Simulation summary

Task: estimate the r2SCAN with HSE06's shift result for amorphous Ta78Nb12Hf10 oxide (remark: a learned potential made the glass).
Answer: calculated Tauc gap 4.611 eV and refractive index at 633 nm 2.072

Q: What does r2SCAN with HSE06's shift give for amorphous Si70B24Zr6 oxynitride with 22% N (remark: a learned potential made the glass)?
A: The calculated Tauc gap is 5.108 eV and the refractive index at 633 nm is 1.596.

Task: estimate the r2SCAN with HSE06's shift result for amorphous Si0.53B0.25Sr0.22O0.79N0.57 (remark: a learned potential made the glass).
Answer: calculated Tauc gap 5.233 eV and refractive index at 633 nm 1.733

Q: What does r2SCAN with HSE06's shift give for amorphous Si36Se33Te31 (remark: a learned potential made the glass; this method failed a lab check: Tauc gap, between like materials)?
A: The calculated Tauc gap is 1.678 eV.

Q: What does r2SCAN with HSE06's shift give for amorphous HfO2-Lu2O3 (molar ratio 69.3:30.7) (remark: a learned potential made the glass)?
A: The calculated Tauc gap is 5.475 eV and the refractive index at 633 nm is 2.039.

Q: What does r2SCAN with HSE06's shift give for amorphous Zr55Al45 oxide (remark: a learned potential made the glass)?
A: The calculated Tauc gap is 5.290 eV and the refractive index at 633 nm is 1.990.

Task: estimate the r2SCAN with HSE06's shift result for amorphous Ge25Se75 (remark: a learned potential made the glass; this method failed a lab check: Tauc gap, between like materials).
Answer: calculated Tauc gap 1.698 eV

Q: What does r2SCAN with HSE06's shift give for amorphous Se54Ge27Sb19 (remark: a learned potential made the glass; this method failed a lab check: Tauc gap, between like materials)?
A: The calculated Tauc gap is 1.037 eV.